Calculated properties

3C-SiC in F-43m, La on Si's site, neutral, 1 unpaired electron, 1e20 defects/cm³
functional: r²SCAN + T-matrix and Boltzmann transport
remark: this method missed its lab check; leaves out scattering by the defect's spin or reorientation; may not be converged in the phonon mesh
κ_lat at 300 K with boundary scattering (L = 20 nm): 29.6 W/m·K
κ_lat at 300 K with boundary scattering (L = 100 nm): 63.3 W/m·K
κ_lat at 300 K with boundary scattering (L = 1000 nm): 94.2 W/m·K